{"compound": "BaPd2As2", "space_group": "C2/m", "system": "lattice parameters set to BaNi2As2 values", "method": "DFT (PBE)", "nearest-neighbor distance averaged over all atoms [Å]": 2.675, "mean bond length between the Pd site and its 4 nearest neighbours [Å]": 2.516}
{"compound": "ScInN2", "space_group": "P4/mmm", "system": "uniaxially strained by +1% along [001], zero transverse strain", "method": "DFT-LDA", "nearest-neighbor distance averaged over all atoms [Å]": 2.253, "min. N–1NN distance [Å]": 2.253, "maximum distance from N to its first-shell neighbors [Å]": 2.303}
{"compound": "lithium arsenide", "space_group": "P63/mmc", "system": "lattice parameters set to Li3P values", "method": "DFT (PBEsol)", "remark": "doubtful", "nearest-neighbor distance averaged over all atoms [Å]": 2.466}
{"compound": "Cr3MoO12", "space_group": "P4mm", "method": "r2SCAN meta-GGA", "remark": "doubtful", "nearest-neighbor distance averaged over all atoms [Å]": 1.682, "lattice constant c [Å]": 9.039}